Simulation summary

According to PBEsol, HfWN2 (P-3m1) has a density of states within about 0.2 eV of the Fermi energy of 0.219 states/eV per atom and an average electron speed at the Fermi level of 4.111 10⁵ m/s.

According to PBEsol, LiC (#187) has a density of states within about 0.2 eV of the Fermi energy of 0.334 states/eV per atom and a structural energy difference relative to the Immm form of 1520 meV atom⁻¹.

At the LDA level, AgCd (#187) (at the lattice parameters of CdZn) shows a density of states within about 0.2 eV of the Fermi energy of 0.276 states/eV per atom and an average electron speed at the Fermi level of 12.43 10⁵ m/s.

At the RPBE level, RuCo2Si (#225) (at the lattice parameters of Co2FeSi) shows a density of states within about 0.2 eV of the Fermi energy of 1.165 states/eV per atom, an average electron speed at the Fermi level of 2.492 10⁵ m/s, a spin polarisation of the electronic states near the Fermi level of -51.54 % and a max. atomic spin moment m_s of 1.353 μB.